Computed values

## α-Sn, (111)-oriented surface, 7.6 Å film, hydrogen-capped
GGA-PBEsol results
excess energy per unit surface area vs. the bulk and free H$_2$ molecules: 0.390 J/m^2